* BeB12H12 [I4/mcm]: DFT-r2SCAN bulk elastic modulus 8 GPa
* ZnSnO2 [Pnnm]: DFT-r2SCAN bulk elastic modulus 38 GPa
* K2ZnTe2 [Ibam, No. 72]: r2SCAN+rVV10 shear modulus of elasticity 9 GPa, tensile modulus 24 GPa
* CaFe15InSi15O48 [P1, No. 1]: r2SCAN+U (remark: the magnetic order is undecided) magnetic moment 0.0 μ_B/atom